Simulation summary

Calculations on a vacancy–aluminum defect pair (V_{O}–Al_{La}) in A-type La2O3 (q = +1, 6-fold coordinated O site, C1 symmetry (nearly Cs)) with HSE06 at r²SCAN's lattice yield a mean distance from Al to 4 O neighbours (for the defect's Al) of 1.802 Å.